## Co3Ru2Cu2 (space group C2/m), in the Co3Ni2Cu2 lattice
DFT (PBEsol) results
magnetic moment: 0.4 μB/atom

## MnAu2Ag6 (space group P-1), uniaxial strain ∥ [100]: -1%
WC results
magnetic moment: 0.5 μB/atom

## Zr3CrSe8 (space group P-3m1)
rev-vdW-DF2 results
magnetic moment: 0.2 μB/atom

## MnFe2Ga (space group P4/mmm)
hybrid DFT (HSE06) results
magnetic moment: 2.4 μB/atom